Calculated properties

With DFT-r2SCAN, we obtain for K<sub>2</sub>AmO<sub>3</sub> (No. 12) a site moments (Am) of 4.66 μB.
Calculations on K<sub>6</sub>CuF<sub>12</sub> (No. 148) with DFT-r2SCAN yield a site moments (Cu) of 1.22 μB.
Calculations on K2NpSnBr8 (P2/m) with r²SCAN+rVV10 yield a site moments (Np) of 2.99 μB.
With DFT-r2SCAN, we obtain for KEuCr2O8 (C2/m) a site moments (Eu) of 5.94 μB.